Ru(0001) bearing 8.9 terrace O per nm², etch step *RuO3 + *O → RuO4(g) (the Ru is an adatom, and takes O from the terrace), 1.01 nm² supercell / rev-vdW-DF2//r2SCAN+rVV10 (remark: not checked against measurements; a higher saddle may lie on the way; a lower path may exist) / activation barrier: 1.10 eV / reverse barrier (from the adsorbed products): 0.03 eV / overall barrier (largest rise from any state to a later one, desorption included): 3.82 eV
tantalum (Im-3m), off-center substitutional Cl at the Ta site / r2SCAN + defect scattering theory / residual resistivity in the dilute limit: 7.27 μΩ cm per at.%
fluorinated m-ZrO2(-111), F areal density 18.0 × 10¹⁴ cm⁻², reaction Zr(NMe2)* + 3 F* → Zr vacancy + ZrF3(NMe2)(g) at a top Zr atom (originally bonded to already come out onto the surface, 6.4 Å from its site, and has 6 F), restructured surface, 1.33 nm² supercell / HSE06-D3(BJ)//r2SCAN+rVV10 (remark: not checked against measurements; includes a rearrangement of the surface; the surface has many rebuilt forms, and lower ones may exist; the surface is metastable, as it has a lower form) / desorption energy of the etch product: 2.81 eV
Sn–O bond cleavage in Sn(OH)3-OSn(OH)3 (a cluster model of SnO2) by F⁻ in aqueous solution, 1 M etchant, 2 more waters treated explicitly, bond from the metal to the incoming group forms first / PBE0-D3(BJ)/SMD//B3LYP-D4 (remark: this method missed its lab check; the change with temperature is unreliable; the metal has fewer neighbors than in many solids, so may react far more easily than its film; the metal may hold too few waters; ωB97M-V's barriers on metals are below measured ones; forms with a further bridge, which can be much lower, were left out) / log10 of the Eyring rate per bond in s⁻¹ (80 °C, 1 mol/L of etchant): 6.7
one Pb atom on free-standing pristine monolayer InSe / HSE06+rVV10 on r2SCAN+rVV10 geometries (remark: not checked against measurements) / barrier to pass through the sheet from where it lands: 1.50 eV
CH2CCHC(CH2)OH/ScSi(010) (Sc/Si-terminated, axis convention c < a < b) / detailed balance with unit sticking on optB88-vdW//rev-vdW-DF2 (remark: the same calculation in rev-vdW-DF2 missed its lab check on binding energies) / log10 of the desorption rate constant in s⁻¹ (200 °C): -14.3 / log10 of the desorption rate constant in s⁻¹ (300 °C): -8.6 / log10 of the desorption rate constant in s⁻¹ (400 °C): -4.6
metathesis reaction TiCl4 + Zn(C2H5)2 → Ti(C2H5)Cl3 + Zn(C2H5)Cl in the gas phase / ωB97X-D3(BJ) / reaction entropy at 298 K and 1 bar: 16.5 J/(mol K) / zero-point contribution to the reaction enthalpy: -1.1 kJ/mol
gas-phase reaction Al(CH3)2Cp → Al(CH3)2 + Cp / a collision-limit estimate on ωB97M-V//PBE0-D3(BJ) with Lindemann falloff (remark: not checked against measurements) / log10 of an upper bound on the rate constant in s⁻¹ (300 °C, in 100 Pa of N2): -12.0
a-Si3N4 surface bearing 4.3 NH2 groups and 4.3 NH groups per nm², reaction N-H* + Ru(tmm)(CO)3 → N-Ru(CO)3(tmm·H)* (Ru(tmm)(CO)3 = tricarbonyl(trimethylenemethane)ruthenium) at a full inhibitor layer of acetic acid (bound by AcOH + NH2* → C2H3O2* + NH3; 4.3 per nm²), surface cell area 1.16 nm² / ωB97M-V//r2SCAN+rVV10 (remark: not checked against measurements; its edge-sharing tetrahedra may be unusually reactive; one patch of a glass that a learned potential made; other bonds change too; the slab has a lower form) / transition-state energy (relative to the separated reactants): 2.15 eV / activation barrier (from the adsorbed state): 2.87 eV / shift of the transition-state energy by the inhibitor (inhibited less uninhibited surface, each at its best site): 1.60 eV / reaction energy (from the separated reactants to the adsorbed products): 0.72 eV
interstitial O in amorphous In-Ga-Zn-O with an In:Ga:Zn atomic ratio of 1:4:1, at a site where it rests at charge 0 as a peroxide ion, with O bonded to Ga at 2.03 Å, Ga at 2.10 Å, and O bonded to Zn at 2.03 Å, In at 2.17 Å, In at 2.25 Å, Fermi level at the conduction band minimum, against ½O2 / HSE06 (remark: a learned potential made the glass; not checked against measurements, and a related check on crystals missed; a single hole may be bound too weakly; one site in one model) / formation energy (charge -1): -0.20 eV
Ir self-diffusion along the coincidence interface of Ir(111) with two sheets of graphene, 13:16 surface unit cell match, twist angle 13.9°, graphene strain -0.5% and -0.5% / r2SCAN+rVV10 (remark: the same calculation in r2SCAN missed its lab check; an idealized interface) / migration barrier of the Ir vacancy (along [-101]): 2.35 eV / migration barrier of the Ir vacancy (along [1-21]): 2.35 eV / migration barrier of the Ir self-interstitial (along [-101]): 0.88 eV / migration barrier of the Ir self-interstitial (along [1-21]): 0.88 eV
dissociative ionization of gas-phase MoI3 by electron impact to give MoI2⁺ + I + 2e⁻ / B2GP-PLYP-D3(BJ)//ωB97X-D3(BJ) (remark: not checked against measurements; includes a large, rough spin-orbit shift) / thermochemical threshold energy at 0 K: 10.73 eV
first transition state in the aqueous cleavage of the Si-O bond of Si(CH3)2(CH2OC(O)(C(CH3)(=CH2)))-OCH2CH3 by acid hydrolysis with H3O⁺, 3 further explicit waters, etchant at 1 mol/L, associative path; at this point: Si-O forms and H transfer / B3LYP-D4/C-PCM / Si-O distance (bond to the leaving group): 1.816 Å / magnitude of the imaginary frequency: 74 cm-1 / Si-O distance (forming bond): 2.479 Å / angle between the forming bond and the bond to the leaving group: 177 degrees
hydroxylated m-HfO2(-111) with terminal and bridging OH coverages of 2.3 and 2.3 nm⁻², surface O atom (bonded to 2 H and Hf; donating an H bond to O; 0.1 Å above the adsorbate-free surface's top heavy atom) beside intact adsorbed HfBr4, θ = 0.76 nm⁻² / PBEsol ΔSCF on r2SCAN+rVV10 geometries (remark: its lab check passed, but had no case like this; at best metastable, as a reacted form is lower; a bond of the surface opens) / core-level O 1s binding energy (from the vacuum level of the adsorbate-free surface, calibrated to one measured line): 538.72 eV / core-level O 1s binding-energy shift (relative to the substrate's own line): 3.37 eV
amorphous In-Ga oxide (In:Ga = 1:2), O atom (bonded to 2 In and 2 Ga; 3.01 Å from the defect) at an O vacancy (charge +2; the missing O was bonded to 1 In and 2 Ga; nearest metals Ga at 1.8 Å, Ga at 2.2 Å, In at 2.7 Å, Ga at 3.5 Å and Ga at 3.5 Å) / LAK on r2SCAN geometries (remark: such values missed their lab check; a learned potential made the glass; includes a lasting rearrangement of the glass) / quadrupole coupling C_Q of ¹⁷O: -3.38 MHz
cubic strontium titanate (Pm-3m), Hf(Sr) center / HSE06 (remark: a further charge may be stable) / highest stable charge: 2 e / lowest stable charge: 0.00 e